Within r2SCAN, Ir<sub>Ti</sub> in rutile (O<sub>2</sub>Ti) (charge -1, atom: O with 2 Ti at 1.93 Å and 1 Ir at 2.00 Å, 2.0 Å from the defect) is found to have an O Bader charge q (ground state) of -1.08 e and a Δq<sub>Bader</sub>(O) relative to the pristine bulk of 0.09 e.